GaPOS3 [P1] | r2SCAN | CBM effective mass 1.00 mₑ
iridium antimonide IrSb$_{2}$ [P2$_{1}$/c] | r2SCAN | CBM effective mass 0.75 mₑ
barium copper fluoride BaCu$_{2}$F$_{6}$ [P2$_{1}$/m] | r2SCAN | CBM effective mass 31.00 mₑ
sodium bismuth rhodium oxide NaBi$_{2}$RhO$_{6}$ [R3] | r2SCAN | CBM effective mass 1.30 mₑ
BaPbSn2Se4 [P2/m] | r²SCAN+rVV10 | CBM effective mass 0.16 mₑ
CaMg$_{2}$(PO$_{4}$)$_{2}$ [P$\bar{3}$] | r2SCAN | CBM effective mass 0.52 mₑ
Be$_{4}$H$_{7}$Br [Pmn2$_{1}$] | r2SCAN | CBM effective mass 0.64 mₑ
lithium lutetium bromide Li$_{3}$LuBr$_{6}$ [C2] | r²SCAN+rVV10 | CBM effective mass 1.20 mₑ
AmICl [Pnma] | r²SCAN+rVV10 | CBM effective mass 0.51 mₑ
FrPdH [Cmcm] | r²SCAN+rVV10 | CBM effective mass 0.60 mₑ
LiH$_{2}$SeI [Pmma] | r²SCAN+rVV10 | CBM effective mass 0.45 mₑ
CaHI [P4/nmm] | r²SCAN+rVV10 | CBM effective mass 0.53 mₑ
ZnMn3Cr8S16 [R3m] | r2SCAN | CBM effective mass 0.88 mₑ
CsOs(PO$_{4}$)$_{2}$ [P$\bar{3}$] | r2SCAN | CBM effective mass 3.40 mₑ
Rb3DyHo2O6 [C2/m] | r2SCAN | CBM effective mass 0.58 mₑ
AgBiOSe [Pca2$_{1}$] | r2SCAN | CBM effective mass 0.25 mₑ
Rb-Pb compound RbPb [I4$_{1}$/acd] | r2SCAN | CBM effective mass 0.38 mₑ
C$_{19}$H$_{17}$Cl$_{2}$PPd [P$\bar{1}$] | r²SCAN+rVV10 | CBM effective mass 7.40 mₑ
Bi(CO$_{3}$)F [P$\bar{6}$2m] | r2SCAN | CBM effective mass 0.98 mₑ
TlRh(SO$_{4}$)$_{2}$ [C2/m] | r2SCAN | CBM effective mass 1.70 mₑ
zinc gold oxide ZnAuO$_{2}$ [P$\bar{1}$] | r2SCAN | CBM effective mass 0.44 mₑ
potassium sodium thallium oxide K$_{2}$Na$_{3}$TlO$_{4}$ [Pnnm] | r2SCAN | CBM effective mass 0.44 mₑ
Hg$_{2}$Co$_{2}$O$_{2}$(SO$_{4}$)$_{2}$·H$_{2}$O [Pbcm] | r²SCAN+U | CBM effective mass 0.60 mₑ
potassium lithium zirconium oxide K$_{2}$Li$_{2}$ZrO$_{4}$ [C2/m] | r2SCAN | CBM effective mass 1.20 mₑ